Computed values

formula  system  theory  remark  nonlocal correlation contribution to the adsorption energy (dispersion) [eV]
CoCp(CO)2 adsorbed on fluorinated anatase TiO2(101), with 5.2 terminal F and 5.2 bridging F per nm²  intact molecule, surface coverage 0.86 nm^-2  r²SCAN+rVV10  the gap nearly closes, so it's sensitive to the cell and method  -0.43